Calculated properties

rhombohedral IrTe6I3 (No. 167); rev-vdW-DF2; density 6.45 g cm⁻³; energy relative to the most stable decomposition products -15 meV atom⁻¹
orthorhombic AlTa2O6 (No. 65); DFT-r2SCAN; density 8.35 g cm⁻³; energy relative to the most stable decomposition products 41 meV atom⁻¹; cohesive energy (E_coh) 7.12 eV/atom
rhombohedral VRu4Ga3 (No. 166); DFT-r2SCAN; density 10.29 g cm⁻³; energy relative to the most stable decomposition products 8 meV atom⁻¹; cohesive energy (E_coh) 5.24 eV/atom; total DOS at the Fermi energy 0.53 per eV per atom
monoclinic AlV3O9 (No. 15); DFT-r2SCAN; density 2.84 g cm⁻³; energy relative to the most stable decomposition products 7 meV atom⁻¹; cohesive energy (E_coh) 5.97 eV/atom